DFT results

compound & symmetry & system & functional & remark & electron effective mass m* [mₑ] & experiment \\
\hline
PbSiC$_2$ & P3m1, no. 156 & - & r2SCAN meta-GGA & - & 0.15 & - \\
InGaSe2 & R3m & - & r2SCAN+D3(BJ) & - & 0.13 & - \\
Mg$_2$Zn$_3$S$_4$Se & R3m, no. 160 & - & DFT (PBEsol) & - & 0.18 & - \\
HfSn$_3$O$_8$ & C222, no. 21 & -2.25% biaxial strain in the (001) plane, other dimensions held & DFT (PBEsol) & - & 0.33 & - \\
AlB$_3$N$_4$ & Imm2, no. 44 & - & DFT-LDA & doubtful & 0.66 & - \\
Pb2HfZrO6 & P4/mmm & - & DFT (PBE) & doubtful & 0.28 & - \\
SrO2 & I4/mmm & on the lattice of BaO2 & r2SCAN meta-GGA & doubtful & 0.84 & - \\
Sr$_2$HfSnO$_6$ & C2/m, no. 12 & at 8 GPa & DFT (PBEsol) & doubtful & 0.40 & - \\
YScB2S6 & R-3 & - & revTPSS & - & 0.94 & - \\
rhombohedral LiNbO$_3$ & R3c, no. 161 & +1% uniaxial strain along [11-20] & DFT (PBEsol) & doubtful & 1.32 & - \\
Ba2ZrTiO6 & Fm-3m & +1.5% uniaxial strain along [110] & AM05 & doubtful: the result may have an error that comes from the set-up or the analysis & 0.58 & - \\
Ba$_2$BeO$_3$ & Cmce, no. 64 & - & DFT (PBEsol) & - & 0.65 & - \\
Sn$_2$S$_3$Se & P3m1, no. 156 & -2.4% biaxial strain in the (0001) plane & PBE+D3(BJ) & - & 0.33 & - \\
NaY$_2$FeO$_6$ & R$\bar{3}$, no. 148 & - & DFT-LDA & - & 1.36 & - \\
Mg$_6$CdZnO$_8$ & C2/m, no. 12 & +0.75% uniaxial strain along [100] & DFT (PBE) & - & 0.33 & - \\
Ba$_3$TiO$_5$ & I4/mcm, no. 140 & at 8 GPa & DFT (PBE) & doubtful & 1.29 & - \\
MoSSe & - & sheet, +3% biaxial strain in its plane & WC & - & 0.43 & - \\
H2HgGeO4 & Pmc21 & - & SCAN & - & 0.24 & - \\
SnSi$_5$ & C2/m, no. 12 & +3% biaxial strain in the (100) plane, other dimensions held & DFT-LDA & doubtful: the gap is so narrow that the bands may be inverted & 0.27 & - \\
GaAl$_3$As$_4$ & Cm, no. 8 & +1.5% shear strain between [001] and [010] & GLLB-SC & - & 0.17 & - \\
3C-SiC & F-43m & -1% uniaxial strain along [001] & PBE+D3(BJ) & doubtful: the result may have an error that comes from the set-up or the analysis & 0.30 & unstrained SiC (3C, F-43m): electron mass 0.32 m_e (conductivity) \\
BaCa2Ti3O9 & Cmmm & on the lattice of BaSr2Ti3O9 & DFT (PBE) & - & 0.60 & - \\
CsKAgLaCl6 & F-43m & - & optB88-vdW & doubtful & 0.97 & - \\
Ca$_2$SnTiO$_6$ & Amm2, no. 38 & - & DFT (PBE) & - & 1.21 & - \\
Zn$_2$SiO$_4$ phase II & - & - & mBJ & - & 0.43 & - \\
Li$_2$BaTa$_2$O$_7$ & I4/mmm, no. 139 & +1.5% uniaxial strain along [110], other dimensions held & SCAN & - & 0.45 & - \\
CuBiBr$_4$ & R$\bar{3}$m, no. 166 & - & PBE+D3(BJ) & - & 0.47 & - \\
LaLuY$_2$O$_6$ & I$\bar{4}$2m, no. 121 & - & r2SCAN meta-GGA & doubtful & 1.31 & - \\
MnTe & Cmc2$_1$, no. 36 & +1.5% uniaxial strain along [010], other dimensions held & vdW-DF2 & doubtful: the k-points may have missed a band edge, or a crossing of bands & 2.02 & - \\
InAl$_3$O$_6$ & Cm, no. 8 & - & DFT (PBE) & - & 0.34 & - \\
YInGeSiO$_7$ & P1, no. 1 & +2% biaxial strain in the (001) plane & DFT (PBEsol) & - & 0.39 & - \\
CdSb$_4$Te$_7$ & P$\bar{3}$m1, no. 164 & - & r2SCAN+rVV10 & doubtful: the gap is so narrow that the bands may be inverted & 0.16 & - \\